Compound & Symmetry & Case & Functional & Remark & Result \\
\hline
Ir$_{5}$Sc$_{4}$Ti & P4/mmm, #123 & Ti-site vanadium, substituted fraction x = 1/4 & PBEsol & - & density of states within about 0.4 eV of the Fermi level 0.493 states/eV per atom; spin polarisation near the Fermi level 8.89 %; net spin moment of the cell 1.373 μB; largest spin moment on one atom 0.903 μB \\
Hf$_{2}$PtS$_{3}$Se$_{3}$ & - & Se-site Bi (site 1 of 3) in a sheet, substituted fraction x = 1/9 & MS1 & doubtful & work function 4.93 eV \\
RhGa4 & P-421c & (101) surface, 7.9 Å film & rSCAN & - & work function 4.01 eV \\
AuPd$_{3}$Sb$_{8}$(0001) slab & R-3, #148 & slab thickness = 3.8 Å & HSE06 & - & density of states within about 0.2 eV of the Fermi level 0.317 states/eV per atom \\
In2Al3P2As3 & Cm & neutral Al-on-P antisite (next to 4 Al), 30-atom cell & r2SCAN & doubtful & theoretical widest gap near the Fermi level 0.698 eV \\
GaIrZn(10-10) slab & P-62m, #189 & slab thickness = 14.4 Å & r2SCAN & - & surface energy 1.49 J/m2 \\
MoSn$_{5}$ & I4/mcm, #140 & neutral Mo on the Sn site (9-fold site), 24-site supercell & optB88-vdW & - & density of states within about 0.4 eV of the Fermi level 0.488 states/eV per atom \\
Nb$_{2}$O$_{5}$ & P-1, #2 & Nb-site Ru, substituted fraction x = 1/8 & HSE06 & - & lattice constant a 3.818 Å; lattice constant b 3.955 Å; lattice constant c 6.655 Å; mean distance from the doped site to its 6 nearest neighbours 1.947 Å; change in volume per atom -1.036 % \\
Hf$_{2}$Rh$_{3}$Y & P4/mmm, #123 & neutral Rh vacancy (13-fold site), 24-atom cell, μ$_{i}$ = μ$_{i}$(pure element) & optB88-vdW & doubtful: it includes the strain energy of another functional's geometry & formation energy 2.48 eV \\
Co$_{3}$Mn(11-20) slab & P-6m2, #187 & slab thickness = 7.3 Å & MEAM (force field) & - & surface energy 1.90 J/m2 \\
S$_{7}$SeSn$_{3}$Ta & P3m1, #156 & neutral Se on the Sn site (site 3 of 3), 36-atom cell, μ$_{i}$ = μ$_{i}$(pure element) & optB86b-vdW & doubtful: it includes the strain energy of another functional's geometry & formation energy 2.04 eV \\
Ba$_{3}$O$_{9}$Ta$_{2}$Ti & P-3m1, #164 & neutral Ti on the Ta site, 45-atom cell, μ$_{i}$ = μ$_{i}$(pure element) & HSE06 & doubtful: it includes the strain energy of another functional's geometry & formation energy -1.63 eV \\
Pt4Cu & I4/m & (110) surface, 8.6 Å film & LDA & - & density of states within about 0.2 eV of the Fermi level 1.538 states/eV per atom \\
AsIn$_{3}$NSb & Imm2, #44 & N-site C, substituted fraction x = 1/5 & r2SCAN & - & density of states within about 0.4 eV of the Fermi level 0.199 states/eV per atom \\
S$_{2}$Se$_{2}$VW & P3m1, #156 & - & HSE06+D3(BJ) & - & density of states within about 0.4 eV of the Fermi level 0.072 states/eV per atom; spin polarisation near the Fermi level 33.94 %; largest spin moment on one atom 1.141 μB \\
Cs$_{3}$PS$_{2}$Se & Cm, #8 & - & r2SCAN & - & volume 35.8 Å³/atom \\